When Na2Li2OI2 (I4/mmm) is calculated with DFT-PBEsol, the formation energy is -1.45 eV per atom.
We ran DFT-PBEsol on HfZrSi2O8 (I-4m2) (uniaxial strain ε = +2.4% along [100]) and found that its volume is 11.0 Å³ per atom.
When κ-Al2O3 (under +4.5% shear between [001] and [010]) is calculated with DFT-PBE, the hole mass (harmonic mean over directions) is 4.195 m_e, the energy relative to the unstrained cell is 5.796 meV/atom and the shear stress is 4.409 GPa.
We ran DFT-HSE06 on a 2D sheet of HfS2 (uniaxial strain of +1.5% in the sheet plane, transverse to the shortest primitive vector) and found that its computed smallest direct gap is 2.862 eV.
When a 2D sheet of InSc3SeTe5 (at the lattice parameters of BiSc3SeTe5) is calculated with DFT (LDA) (remark: doubtful), the work function is 5.38 eV.
We ran PET-OMat-S (machine-learned potential) on Sn2Ge5Si5 (P3m1) and found that its formation energy is 0.08 eV per atom.
When Pb4TeSe3 (Pm-3m) (-3.6% [111] uniaxial strain, lateral dimensions fixed) is calculated with PET-MAD-S 1.6 (machine-learned potential), the energy relative to the unstrained cell is 7.745 meV/atom and the uniaxial stress, positive in tension is -2.243 GPa.
When ZnSiN2 (R3m) (under biaxial strain of +0.5% in the (0001) plane) is calculated with DFT-PBE, the energy relative to the unstrained cell is 0.591 meV/atom and the mean in-plane stress, positive in tension is 1.896 GPa.